DFT results

Calculations on CH₄(ads) → CH₃(ads) + H(ads) on Si-terminated Mo₃Si(110) at a CH₃ precoverage of 7.4 nm⁻² (1.35 nm² cell) with rev-vdW-DF2 (remark: this method missed its lab check on clean surfaces' barriers; the layer rearranges into a lower form than its reference; the layer has a lower arrangement that the search missed; the barrier may be too high, as the path starts above the reactants' lowest state; the layer rearranges into a higher form than its reference, and a lower one may exist) yield a reverse activation barrier from the separately adsorbed products of 0.50 eV.
Calculations on the etch step (*AsH)(*F)GaF2 → the surface without it + GaF3(g) (GaF3 leaving; once the site has reacted with 3 HF) on clean GaAs(110) surface (1.35 nm² cell) with r2SCAN+rVV10 (remark: not checked against measurements; it's only for a move to another site) yield a reaction energy (to the adsorbed products, before desorption) of 0.04 eV.
Calculations on a tantalum-for-hafnium substitution (Ta_Hf) in HfZrO₄ [Pc] (polar orthorhombic phase, Hf and Zr in alternate (001) planes, charge -1, spin 1, about C1 symmetry, nucleus: O with 2 Zr at 2.12 to 2.25 Å, 1 Hf at 2.16 Å and 1 Ta at 2.17 Å, 2.17 Å from the atom with the most spin) with PBEsol on HSE06 geometries yield an isotropic ¹⁷O hyperfine coupling a of 0.61 MHz, an axial ¹⁷O hyperfine coupling b (A∥ = a + 2b) of 2.04 MHz, a quadrupole coupling eQVzz/h of ¹⁷O of -1.77 MHz and a net spin on the atom (in its Voronoi cell) of 0.076 electrons.
With r2SCAN on HSE06 geometries, we obtain for In on Hf's site next to S on O's site in monoclinic HfO2 [P21/c] (charge 0, spin 1/2, on the O site with 3 Hf at a mean 2.08 Å, about C1 symmetry, nucleus: O with 4 Hf at 2.15 to 2.24 Å, 2.85 Å from the atom with the most spin) (remark: this charge is never the stable one; in a test radical the isotropic part was over 25% off the all-electron value) an isotropic ¹⁷O hyperfine coupling a of -14.5 MHz and an axial ¹⁷O hyperfine coupling b (A∥ = a + 2b) of -6.65 MHz.
With PBEsol on r2SCAN geometries, we obtain for a lanthanum-for-zirconium substitution (La_Zr) in cubic ZrN [Fm3̄m] (rich limits set by the pure elements or spontaneous vacancies, ignoring other compounds) (remark: not checked against measurements) a solution energy (Zr-rich, La from bulk La) of 1.73 eV and a solution energy (N-rich, La from bulk La) of -1.24 eV.
Calculations on cleavage of AlI₃* into AlI₂* + I* on an Al₃Ta(110) slab terminated by Al and pre-covered by 3.6 N(CH₃)₂ per nm² (1.4 nm² cell) with r2SCAN+rVV10//rev-vdW-DF2 (remark: the same calculation in rev-vdW-DF2 missed its lab check on clean surfaces' barriers; the layer rearranges into a higher form than its reference, and a lower one may exist; it may split as it lands; no saddle, and the path may rise further) yield an energy of the proposed path's top above the adsorbed reactant of 0.96 eV.
Calculations on an extra gallium atom in amorphous SiO₂ with an OH content of one group per six Si atoms (charge +3, Fermi level at mid-gap, mean over cells' lowest sites) with PBEsol on r2SCAN geometries (remark: not checked against measurements; the glass is a bond-switching model) yield a solution energy (against bulk Ga) of 5.62 eV and a solution energy (against a free Ga atom) of 2.55 eV.
With HSE06 on r2SCAN geometries, we obtain for c-SrTiO₃:Hf (Pm-3m) with Hf_Ti on 6.25% of Ti sites, 1.0×10²¹ cm⁻³ (periodic array of neutral dopants, at the undoped r2SCAN lattice, no spin-orbit coupling) (remark: this method missed its lab check; forms that distort the whole host were lower) a calculated change in the band gap on doping (between the host-like band edges) of 0.070 eV.
With r2SCAN+rVV10, we obtain for the band of the bend of OH bonded to Si (the lower in wavenumber of 2 such; 2 modes per cell) at the reacting site before the step O-H* + O-HfBr3* → (O)2HfBr2* + HBr (earlier: HfBr4 binds at O-H and loses Br as HBr) on a-SiO₂ with 4.1 surface OH sites per nm² (1.5 nm² cell) (remark: one small patch, and a learned potential made the glass) a share of the named motion in the band of 66 %.
With DFT-r2SCAN, we obtain for a Zn atom (with a share of the trapped electrons; neighbours O at 1.95, 2.07 and 2.10 Å; nearest metal Ga at 2.43 Å; 1.54 Å from the defect) at an O vacancy (charge 0; the missing O was bonded to 1 Ga and 2 Zn; nearest metals Ga at 1.4 Å, Zn at 1.5 Å, Zn at 1.8 Å, Ga at 3.3 Å and Ga at 3.4 Å) in amorphous GaZnO_x (Ga/Zn = 1/1) (remark: such values missed their lab check; a learned potential made the glass) a quadrupole coupling C_Q of ⁶⁷Zn of -23.7 MHz and a field-gradient asymmetry η of 0.58.
Calculations on an In atom (bonded to 6 O; 2.52 Å from the defect) at interstitial H (charge +1; as a hydroxyl; nearest metals Ga at 2.3 Å, In at 2.5 Å, In at 2.5 Å, Ga at 2.6 Å and Ga at 2.8 Å) in amorphous mixed oxide of indium, gallium and zinc in the atomic proportions 1:4:1 with HSE06 on r2SCAN geometries (remark: such values missed their lab check, which had only other elements; a learned potential made the glass) yield a quadrupole coupling C_Q of ¹¹⁵In of -133 MHz.
With DFT (LDA), we obtain for Ca-doped wurtzite ZnO with Ca on 41.7% of cation sites (stress-free, one quasi-random Zn28Ca20O48 cell, uniform polarization reversal through the layered hexagonal structure) (remark: the same calculation in r2SCAN+rVV10 missed its lab check; real films switch at far lower fields) an intrinsic coercive field from the path's steepest slope (forward) of 4.8 MV/cm and an intrinsic coercive field from the path's steepest slope (backward) of 8.2 MV/cm.